Calculated properties

SevenNet-0 (machine-learned potential) run on Al8N5P3 in P3m1, no. 156 (remark: doubtful: it includes the strain energy of another functional's geometry) finished: E_form = -0.48 eV/atom
SevenNet-l3i5 (machine-learned potential) run on Sn2PbSrO6 in P4/mmm, no. 123 finished: E_form = -1.76 eV/atom
vdW-DF-C09 run on Sc2Ge2Te5 in P-3m1, no. 164 (remark: doubtful: it includes the strain energy of another functional's geometry) finished: E_form = -0.72 eV/atom
DFT-LDA run on ordered Hf0.25Zr0.75O2 in P-4m2, no. 115 (remark: doubtful: it includes the strain energy of another functional's geometry) finished: E_form = -3.79 eV/atom
PET-OMAD-S (machine-learned potential) run on Cd2ZnSe3 in P3m1 finished: E_form = -0.58 eV/atom
PET-MAD-S 1.6 (machine-learned potential) run on ordered Sn0.25Si0.25Ge0.5 in R3m, no. 160 finished: E_form = 0.08 eV/atom
DFT (PBE) run on InAuNiZr2 in Cmmm, no. 65 (remark: doubtful: it includes the strain energy of another functional's geometry) finished: E_form = -0.52 eV/atom
DFT-LDA run on InAlO3 in R32 finished: E_form = -2.51 eV/atom
DFT (PBEsol) run on SiO2 in P6522 finished: E_form = -2.88 eV/atom; vs expt.: SiO2 (phase not stated): formation enthalpy = -910.7 kJ/mol, or -3.146 eV/atom (298 K)
PET-OMat-S (machine-learned potential) run on Ga2InSbAs2 in P3m1, no. 156 finished: E_form = -0.21 eV/atom
DFT-LDA run on Bi4AsO4I in C2/m, no. 12 finished: E_form = -0.91 eV/atom
MACE-MPA-0 (machine-learned potential) run on Ag2LaNdO4 in I-4m2 finished: E_form = -2.22 eV/atom